[r2SCAN] Ba2CaRh in Immm: net magnetization = 0.0 μB per atom
[r2SCAN+rVV10] YGaTe3 in Cmc21: net magnetization = 0.0 μB per atom
[r2SCAN] Sr3OTe2 in Pnma: net magnetization = 0.0 μB per atom
[r2SCAN] cubic Laves phase ThIr2: net magnetization = 0.0 μB per atom
[r2SCAN] Li2GeO3 in Cmc21: net magnetization = 0.0 μB per atom
[r2SCAN] Li6AgCd2 in R-3m: net magnetization = 0.0 μB per atom
[r2SCAN] Ca3P2 in P-3m1: net magnetization = 0.0 μB per atom
[r2SCAN+rVV10] Cu2CdSiTe2S2 in C2: net magnetization = 0.0 μB per atom
[r2SCAN] NiSnSb in P21/c: net magnetization = 0.0 μB per atom
[r2SCAN] alpha-Ca2SiO4 in P-3m1: net magnetization = 0.0 μB per atom
[r2SCAN+U] CuHfF6 in C2/m: net magnetization = 0.0 μB per atom
[r2SCAN] lakargiite (CaZrO3): net magnetization = 0.0 μB per atom
[r2SCAN+rVV10] orthorhombic SiP in Cmc21: net magnetization = 0.0 μB per atom
[r2SCAN] MgNi4As2 in P42/mnm: net magnetization = 0.0 μB per atom
[r2SCAN+U] MnP4O12 in Pbcn (remark: the magnetic order is undecided): net magnetization = 0.2 μB per atom
[HSE06] LuZnFeO4 in C2/m: net magnetization = 0.0 μB per atom